Calculated properties

| compound | space group | system | method | maximum dynamically screened moment of a d shell in the paramagnetic state [μB] | largest unscreened (instantaneous) d-shell local moment [μB] |
|---|---|---|---|---|---|
| WMo2VTe8 | Pmm2 | - | PBEsol+DMFT | 0.758 | 2.054 |
| Y2Fe3Al | R-3m | neutral yttrium vacancy, 24-site supercell | PBEsol+DMFT | 1.887 | 2.407 |
| TiNb4TaC6 | P1 | - | PBEsol+DMFT | 0.089 | 1.656 |
| MnCu4S5 | I-4 | (100) surface plane, 12.1 Å thick film | PBEsol+DMFT | 2.059 | 2.691 |